Computed values

When HfZr₂WC₄ (space group #8) (uniaxial strain ε = -0.5% along [001]) is calculated with PET-OMAD-S (machine-learned potential), the volume is 11.8 Å³ per atom.